DFT results

ZrO2:Si (18.8 cat%) in the monoclinic P21/c phase, zero stress, one Zr26Si6O64 special quasirandom structure (SQS); DFT-PBEsol (remark: not checked against measurements; the monoclinic phase is strongly distorted; a more distorted form of the stress-free monoclinic phase is lower); ε∞ (mean) 5.04
tetragonal polymorph of Hf0.5Zr0.5O2 (P42/nmc) with titanium replacing 6.25% of the host cations, in-plane lattice fixed to the polar phase's (111) plane at 0% biaxial strain, most stable orientation of this phase, one Hf15Zr15Ti2O64 special quasirandom structure; DFT-PBEsol (remark: not checked against measurements; the tetragonal cell is distorted, and is tetragonal only on average); ε∞ (mean) 5.42
monoclinic (P21/c) Hf0.5Zr0.5O2 with Eu on 6.25% of the cation sites and compensating vacancies on 1.56% of the O sites, stress-free, one quasi-random Hf15Zr15Eu2O63 cell; DFT-PBEsol (remark: not checked against measurements); ε∞ (mean) 5.06
t-HfO2 (space group P42/nmc) with 12.5% Ce placed in adjacent cation planes in turn, the planes perpendicular to c of the polar phase, no external stress, supercell composition Hf28Ce4O64; DFT (LDA) (remark: not checked against measurements; the tetragonal cell is distorted, and is tetragonal only on average); ε∞ (mean) 5.58
tetragonal (P42/nmc) Hf0.5Zr0.5O2 with Ce on 6.25% of the cation sites, stress-free, one quasi-random Hf15Zr15Ce2O64 cell; r2SCAN+rVV10 (remark: not checked against measurements); ε∞ (mean) 5.08
P42/nmc tetragonal ZrO2, La on 12.5% of cation sites, compensating O vacancies on 3.12% of O sites, in-plane lattice fixed to the polar phase's (111) plane at 0% biaxial strain, most stable orientation of this phase, one Zr28La4O62 special quasirandom structure; DFT (LDA) (remark: not checked against measurements); ε∞ (mean) 5.46
Mn-doped monoclinic HfO2 (P21/c) with Mn on 6.25% of cation sites and charge-compensating vacancies on 3.12% of O sites, zero stress, one Hf30Mn2O62 special quasirandom structure (SQS); r2SCAN+rVV10 (remark: not checked against measurements); ε∞ (mean) 4.54
tetragonal P42/nmc Hf0.5Zr0.5O2, in-plane lattice fixed to the polar phase's (101) plane at +1% biaxial strain, most stable orientation of this phase, one Hf16Zr16O64 special quasirandom structure; DFT-PBEsol (remark: not checked against measurements); ε∞ (mean) 5.37
m-HfO2 (space group P21/c) with substitutional La at 12.5% and Ge at 6.25% of cation sites plus charge-compensating vacancies at 3.12% of O sites, zero stress, one Hf26La4Ge2O62 special quasirandom structure (SQS); DFT-PBEsol (remark: not checked against measurements); ε∞ (mean) 4.91
tetragonal (P42/nmc) Hf0.5Zr0.5O2 with In on 12.5% of the cation sites and Ta on 12.5% of the cation sites, stress-free, one quasi-random Hf12Zr12In4Ta4O64 cell; DFT-PBEsol (remark: not checked against measurements; the tetragonal cell is distorted, and is tetragonal only on average); ε∞ (mean) 5.38
polar orthorhombic (Pca21) HfO2 with Nb on 3.12% of the cation sites and N on 1.56% of the anion sites, stress-free, one quasi-random Hf31NbO63N cell; DFT-PBEsol (remark: not checked against measurements); ε∞ (mean) 5.26
monoclinic (P21/c) HfO2 with In on 3.12% of the cation sites and Ta on 3.12% of the cation sites, stress-free, one quasi-random Hf30InTaO64 cell; hybrid DFT (HSE06) (remark: not checked against measurements); ε∞ (mean) 4.29
monoclinic (P21/c) Hf0.5Zr0.5O2 with Al on 3.12% of the cation sites and Ta on 3.12% of the cation sites, stress-free, one quasi-random Hf15Zr15AlTaO64 cell; hybrid DFT (HSE06) (remark: not checked against measurements); ε∞ (mean) 4.39
monoclinic P21/c Hf0.5Zr0.5O2 co-doped with Al (9.38%) and P (9.38%) on the cation sublattice, zero stress, one Hf13Zr13Al3P3O64 special quasirandom structure (SQS); DFT-PBEsol (remark: not checked against measurements); ε∞ (mean) 4.77
P42/nmc tetragonal Hf0.5Zr0.5O2, Gd on 6.25% of cation sites, compensating O vacancies on 1.56% of O sites, in-plane lattice fixed to the polar phase's (001) plane at +3% biaxial strain, most stable orientation of this phase, one Hf15Zr15Gd2O63 special quasirandom structure; r2SCAN+rVV10 (remark: not checked against measurements; the tetragonal cell is distorted, and is tetragonal only on average); ε∞ (mean) 4.78
Al-doped t-HfO2 (P42/nmc, 6.25% cation substitution, 1.56% of O sites vacant for charge compensation, dopants filling successive cation planes normal to the polar-phase c axis), no external stress, supercell composition Hf30Al2O63; r2SCAN+rVV10 (remark: not checked against measurements; the tetragonal cell is distorted, and is tetragonal only on average); ε∞ (mean) 4.62